Computed values

With DFT (r2SCAN), we obtain for a Ga atom (bonded to 4 O; 2.62 Å from the defect) at an O vacancy holding one H (charge -1; as H on metal; the missing O was bonded to 2 In and 1 Ga; nearest metals Ga at 1.7 Å, In at 1.8 Å, In at 2.2 Å, Ga at 3.3 Å and Zn at 3.5 Å) in melt-quenched amorphous InGaZnO4 (quench rate 3 K/ps) (remark: such values missed their lab check; a learned potential made the glass; it may ionize in a larger cell; metals trap two of the electrons, and in HSE06 such forms are almost never as stable as charge +1) a NQCC C_Q for Ga-71 of -18.0 MHz and an EFG tensor asymmetry of 0.64.